Computed values

ordered CdS₀.₈Te₀.₂ (R3m); PET-OMAD-S+D3(BJ) (machine-learned potential); formation energy: -0.6 eV per atom
In1 P1, biaxial ε_∥ = -1%, (001) plane; GFN1-xTB (tight binding); energy relative to the unstrained cell: 1.294 meV/atom; mean in-plane stress, positive in tension: -0.786 GPa
Cr1 S3 Sb1 (P3m1); rev-vdW-DF2; volume: 23 Å³ per atom
cubic perovskite CsMgF₃; HSE06@PBE; theoretical band gap: 8.8 eV